Simulation summary

Task: estimate the rev-vdW-DF2 result for CH₃N(C)CH₃* + O* → CH₃N(C)CH₂* + OH* on Ru(0001) (remark: not checked against measurements).
Answer: reaction energy (each species adsorbed separately) 0.71 eV

Task: estimate the optB88-vdW//rev-vdW-DF2 result for Mo(N(CH₃)₂)4* → Mo(CH₃NCH₂)(N(CH₃)₂)3* + H* on C-precovered Mo(110) (9.1 C/nm²) (1.75 nm² cell) (remark: this method puts whole depositions too far uphill; the surface itself rearranges; the layer rearranges into a lower form than its reference; it may split as it lands; the layer has a lower arrangement that the search missed; may include a further rebuilding of the surface).
Answer: reaction energy (each species adsorbed separately) -0.72 eV

Task: estimate the rev-vdW-DF2//r2SCAN+rVV10 result for the reaction aniline → NHPh* + H* (by N-H scission, opening one of the surface's Si-O bonds) on α-cristobalite SiO2(101) with 4.9 OCH3 per nm² (1.63 nm² cell) (remark: not checked against measurements).
Answer: reaction energy (from the separated reactants to the adsorbed products) 0.96 eV

Q: What does optB88-vdW//rev-vdW-DF2 give for cyclo[CCHCHCHCHCH]_ad + O_ad → cyclo[CCCHCHCHCH]_ad + OH_ad on the (211) surface of Rh (remark: not checked against measurements)?
A: The reaction energy (each species adsorbed separately) is 0.02 eV.